Computed values

| formula | space group | system | functional | remark | result |
|---|---|---|---|---|---|
| trigonal Ga2AlSb3 | P3m1, #156 | (11-20) face, 6.6-Å-thick slab | GGA-PBE | - | valence band maximum below the vacuum level 4.7 eV |
| orthorhombic Ta2VC3 | Immm, #71 | (0 1 0) face, 10.9-Å-thick slab | GGA-PBEsol | - | mean nearest-neighbour (NN) spacing 2.110 angstrom; distance between the top and bottom atomic planes of the slab 8.820 angstrom; min. internuclear distance 2.010 angstrom |
| orthorhombic NbW2Mo3 | Amm2, #38 | (0 1 0) face, 9.0-Å-thick slab | GGA-PBEsol | - | DOS within ~0.2 eV of E_F 0.757 states/eV per atom |
| fergusonite LuTaO4 | C2/c, #15 | (0 1 0) face, 5.4-Å-thick slab | GGA-PBE | - | calculated E_g 4.0 eV |
| monoclinic In3Se2S | Cm, #8 | ultrathin sheet, layer count 1 | SevenNet-0+D3(BJ) (machine-learned potential) | - | E_form -0.5 eV per atom |
| tetragonal Ru2Al3 | I4/mmm, #139 | (0 0 1) face, 21.5-Å-thick slab | GGA-PBE | doubtful | DOS within ~0.2 eV of E_F 0.240 states/eV per atom |
| cubic ordered InSb0.75As0.25 | P-43m, #215 | - | revPBE | - | average volume per atom 36 Å³ per atom |
| tetragonal ordered Ti0.75Zr0.25O2 | P-42m, #111 | - | r2SCAN meta-GGA | - | average volume per atom 10 Å³ per atom |
| YSc2N3 | I4/mmm | - | r2SCAN meta-GGA | doubtful | m_e* 0.23 m_e |
| NiH | Fm-3m | (001) surface, 11.0 Å film | GGA-PBE | - | work function φ 4.6 eV |
| PbCdHgSn2S5 | I4mm | - | GGA-PBE | doubtful: the cells may differ in a second way, such as a distortion that only some of them made, so their differences needn't come from the stated change | density 6.314 g cm⁻³; mean nearest-neighbour (NN) spacing 2.729 angstrom; lattice parameter a 4.072 angstrom; unit-cell edge length c 29.12 angstrom; average distance d_avg from Cd to the 6 nearest atoms 2.812 angstrom; average distance d_avg from Hg to the 6 nearest atoms 2.891 angstrom |
| Bi2Sb4Te6Se3 | - | sheet | GGA-PBEsol | - | ΔE_mix vs. isostructural 2D Bi2Sb4Te9 and 2D Bi2Sb4Se9 9.717 meV per atom |
| MgBi2TiO6 | R3 | neutral Ti-on-Bi antisite (site 2 of 2), 30-atom cell | DFT-LDA | - | cell spin magnetic moment 0.998 Bohr magnetons; maximum atom-resolved spin moment 0.331 Bohr magnetons |
| cubic NaCd2Ga | F-43m, #216 | - | r2SCAN+D4 | doubtful: the cell and its end members may not have kept one structure | ΔH_mix relative to NaCd3 (Fm-3m) and NaGa3 (Fm-3m) 21.27 meV per atom |
| tetragonal BaSnF4 | - | ultrathin sheet, layer count 1 | r2SCAN+rVV10 | - | calculated E_g 4.5 eV |
| rhombohedral InGaPSb | R3m, #160 | neutral phosphorus-on-antimony antisite, 28-atom cell, μ_i = μ_i(pure element) | GGA-PBE | - | E_f -0.6 eV |